Calculated properties

Zr3TaC2N2 (space group R-3m), neutral Ta vacancy, 32-atom cell, from the pure elements by DFT-r2SCAN => formation enthalpy 5.9 eV
K2Li3I5 (space group C2/m), Mg substituting for Li (4-fold site), 1 in 9 by DFT-PBEsol => net magnetic moment of the simulation cell (spin only) 1 μ_B, maximum local spin moment 0.365 μ_B
orthorhombic Y2Ni4AlSi3 (space group C222) by DFT-r2SCAN => density of states N(E) averaged over approximately E_F ± 0.4 eV 0.562 states/eV per atom
orthorhombic K7NbAs4 (space group Pmn2_1), strontium substituting for potassium (Sr_K) (3-fold site), 1 in every 14 substituted by r2SCAN+D3(BJ)-ATM (remark: doubtful: it includes the strain energy of another functional's geometry) => ΔE_sub 0.0 eV
tetragonal V2MoNi (space group P4/mmm) by PET-OMat-S (machine-learned potential) => average volume per atom 13 A^3/atom
MgScAu2 (space group Fm-3m), (110) surface, 7.0 Å film by DFT-PBEsol => density of states N(E) averaged over approximately E_F ± 0.2 eV 0.554 states/eV per atom
monoclinic Al4NAs3 (space group C2), neutral nitrogen antisite on the arsenic site (N_As) (site 1 of 2), supercell size: 48 atoms by DFT-PBEsol => average outward movement of the atoms coordinating the defect site -0.421 Å, maximum atomic displacement in the host lattice 0.444 Å
monoclinic CdZn3S3Se(010) surface (space group Cm), 9.8 Å thick by DFT-r2SCAN => surface energy per unit area 0.4 J/m²